Computed values

diamond cubic elemental silicon (space group Fd3̄m), substitutional Ta atom, charge 0, spin 1/2, about D2d symmetry, nucleus: Si with 4 Si at 2.35 to 2.36 Å, 3.9 Å from the atom with the most spin, mean of 8 alike
functional: PBEsol on HSE06 geometries
Voronoi spin population of the atom: 0.013 electrons